Simulation summary

| compound | space group | case | theory | E<sub>vac</sub> − E<sub>VBM</sub> [eV] |
|---|---|---|---|---|
| SnMgCl<sub>6</sub> (01-12) | No. 148 | - | r²SCAN+rVV10 | 8.31 |
| Zr<sub>2</sub>N<sub>2</sub>Se (10-10) | No. 194 | - | r²SCAN+rVV10 | 5.57 |
| YOI (001) | No. 129 | - | r²SCAN+D4 | 6.58 |
| ZnYCsSe<sub>3</sub> (010) | No. 63 | - | r²SCAN+rVV10 | 3.14 |
| Ga<sub>2</sub>Sc<sub>2</sub>ZnO<sub>7</sub> (10-10) | No. 186 | - | DFT-r2SCAN | 6.01 |
| orthorhombic GaLaO<sub>3</sub> (112) | No. 62 | - | DFT-r2SCAN | 6.40 |
| wurtzite InN (10-10) | - | - | r²SCAN+rVV10 | 5.28 |
| Th<sub>2</sub>N<sub>2</sub>Te (103) | No. 139 | - | DFT-r2SCAN | 3.97 |
| delafossite CuGaO2 | R-3m | (01-12) surface | r²SCAN+rVV10 | 4.94 |
| AlCdAsSe (11-20) | No. 160 | - | r²SCAN+rVV10 | 5.79 |
| YPS (100) | No. 62 | - | DFT-r2SCAN | 5.75 |
| K2ZrO3 | P63/mcm | (11-22) surface | DFT-r2SCAN | 4.63 |
| AlInO<sub>3</sub> (10-10) | No. 194 | - | r²SCAN+rVV10 | 5.79 |
| MoMgO<sub>3</sub> (001) | No. 2 | - | DFT-r2SCAN | 2.65 |
| PdK<sub>2</sub>O<sub>2</sub> (001) | No. 71 | - | r²SCAN+rVV10 | 1.35 |
| fcc LaH<sub>3</sub> (111) | - | - | DFT-PBE | 3.28 |